## CaLa2RhS4O2 in P-1
SevenNet-0 (machine-learned potential) results
remark: doubtful: the cell and its end members may not have kept one structure
energy of mixing from CaLa2RhO6 and CaLa2RhS6 in the R-3 structure: -4.494 meV/atom

## CaLa2ORhS5 in P1, #1
r2SCAN meta-GGA results
remark: doubtful: the cell and its end members may not have kept one structure
energy of mixing from CaLa2RhO6 and CaLa2RhS6 in the R-3 structure: -44.76 meV/atom